{"compound": "the aqueous equilibrium [As(OH)3] + C2H2O4 ⇌ [As(C2O4)(OH)] + 2 H2O", "system": "ligand, in any protonation state: oxalate", "method": "ωB97M-V/SMD//B3LYP-D4 with no outer waters", "remark": "not checked against measurements, and ωB97M-V/SMD's mean absolute error on binding constants is 8.1 log units", "log K at 25 °C": 0.2, "Δ_rG° at 25 °C [kJ/mol]": -1.3}
{"compound": "the aqueous equilibrium [Hf(OH)4(H2O)2] + CH2O2 ⇌ [Hf(CHO2)(OH)3(H2O)2] + H2O", "system": "ligand, in any protonation state: formate", "method": "ωB97M-V/SMD//B3LYP-D4 with no outer waters", "remark": "not checked against measurements, and ωB97M-V/SMD's mean absolute error on binding constants is 8.1 log units", "log K at 25 °C": 6.2, "Δ_rG° at 25 °C [kJ/mol]": -35.6}
{"compound": "aqueous ligand substitution [WO2F(OH)2(H2O)]⁻ + HF → [WO2F2(OH)(H2O)]⁻ + H2O", "method": "ωB97M-V/SMD//B3LYP-D4 with 12 explicit outer waters", "remark": "not checked against measurements, and ωB97M-V/SMD's mean absolute error on binding constants is 1.8 log units", "log K at 25 °C": 3.8, "Δ_rG° at 25 °C [kJ/mol]": -21.8}
{"compound": "the aqueous equilibrium [Ti(C2H3O2)(OH)3(H2O)] + C2H4O2 ⇌ [TiO(C2H3O2)2(H2O)2] + H2O", "system": "ligand, in any protonation state: acetate", "method": "r²SCAN-D4/SMD//B3LYP-D4 with no outer waters", "remark": "not checked against measurements, and ωB97M-V/SMD's mean absolute error on binding constants is 8.1 log units", "log K at 25 °C": 1.0}
{"compound": "the aqueous equilibrium [Si(C2H3O2)(OH)3] + C2H4O2 ⇌ [Si(C2H3O2)2(OH)2] + H2O", "system": "ligand, in any protonation state: acetate", "method": "DLPNO-CCSD(T)/CBS//B3LYP-D4 plus ωB97M-V/SMD solvation with no outer waters", "remark": "not checked against measurements, and ωB97M-V/SMD's mean absolute error on binding constants is 8.1 log units", "log K at 25 °C": -4.7}
{"compound": "solution equilibrium [Hf(OH)6]^2- + C6H6O2 <=> [Hf(C6H4O2)(OH)4]^2- + 2 H2O with water as the solvent", "system": "ligand, in any protonation state: catecholate", "method": "ωB97M-V/C-PCM//B3LYP-D4 with no outer waters", "remark": "not checked against measurements, and ωB97M-V/SMD's mean absolute error on binding constants is 8.1 log units", "log K at 25 °C": 13.3}
{"compound": "the aqueous equilibrium [Si(OH)4] + C2H4O3 ⇌ [Si(C2H2O3)(OH)2(H2O)] + H2O", "system": "ligand, in any protonation state: glycolate", "method": "DLPNO-CCSD(T)/CBS//B3LYP-D4 plus ωB97M-V/SMD solvation with no outer waters", "remark": "not checked against measurements, and ωB97M-V/SMD's mean absolute error on binding constants is 8.1 log units", "log K at 25 °C": -4.4}
{"compound": "[MoO4]2- + H3PO4 = [MoO2(PO4)(OH)(H2O)]2- (aqueous)", "system": "ligand, in any protonation state: phosphate", "method": "r²SCAN-D4/SMD//B3LYP-D4 with no outer waters", "remark": "not checked against measurements, and ωB97M-V/SMD's mean absolute error on binding constants is 8.1 log units", "log K at 25 °C": 7.1}
{"compound": "the aqueous equilibrium [TiO(H2O)5]²⁺ + HF ⇌ [TiF(OH)(H2O)4]²⁺ + H2O", "method": "PBE0-D3(BJ)/SMD//B3LYP-D4 with no outer waters", "remark": "not checked against measurements, and ωB97M-V/SMD's mean absolute error on binding constants is 8.1 log units", "log K at 25 °C": 4.3}
{"compound": "the aqueous equilibrium [SnF3(OH)3]²⁻ + HF ⇌ [SnF4(OH)2]²⁻ + H2O", "method": "ωB97M-V/SMD//B3LYP-D4 with 12 explicit outer waters plus a DLPNO-CCSD(T) correction found without them", "remark": "not checked against measurements, and ωB97M-V/SMD's mean absolute error on binding constants is 1.8 log units", "log K at 25 °C": 5.5}
{"compound": "the aqueous equilibrium [TaF2(OH)3(H2O)] + HF ⇌ [TaF3(OH)2(H2O)] + H2O", "method": "ωB97M-V/SMD//B3LYP-D4 with 12 explicit outer waters plus a DLPNO-CCSD(T) correction found without them", "remark": "not checked against measurements, and ωB97M-V/SMD's mean absolute error on binding constants is 1.8 log units", "log K at 25 °C": 3.3}
{"compound": "[ReO3F(H2O)2](aq) + HF(aq) = [ReO2F2(OH)(H2O)](aq) + H2O", "method": "r²SCAN-D4/SMD//B3LYP-D4 with no outer waters", "remark": "not checked against measurements, and ωB97M-V/SMD's mean absolute error on binding constants is 8.1 log units", "log K at 25 °C": -1.5}